DFT results

compound & space group & functional & shear modulus G [GPa] & modulus of elasticity [GPa] & lateral contraction ratio ν & density [g cm⁻³] & bulk modulus −V(∂P/∂V) [GPa] & elastic anisotropy (universal index) \\
\hline
MoMn4Al & F-43m & r2SCAN & 78.0 & 183 & 0.17 & 7.11 & 92.6 & 0.03 \\
β-VO(PO4) & Pnma & r2SCAN & 37.7 & 90.5 & 0.20 & 3.23 & 40.1 & 1.9 \\